DFT results

compound & symmetry & system & theory & remark & result \\
\hline
tetragonal Pb$_2$SSe (0 0 1) & P4/nmm, #129 & 12.3 Å film & HSE06 & - & ionization potential (IP) 4.70 eV \\
Cd3HgS2Se2 & R3m & Ga substituting for Hg, 1 in 4 & r2SCAN & doubtful & substitution energy -0.51 eV \\